Calculated properties

trigonal SrMg2N2 [#164], -1% (0001) biaxial strain | PBEsol | lowest optical phonon at the zone centre (negative if imaginary) 136.8 cm⁻¹ | mean lattice thermal conductivity at 300 K 10.64 W/(m K) | lattice thermal conductivity across the c axis at 300 K 12.20 W/(m K) | lattice thermal conductivity along the c axis at 300 K 7.522 W/(m K) | mean lattice thermal conductivity at 300 K with a single isotope of each element 10.81 W/(m K)
rhombohedral ordered PbGeS0.5Te1.5 [#160], +1.2% (0001) biaxial strain | PBEsol | volume 28.1 Å³ per atom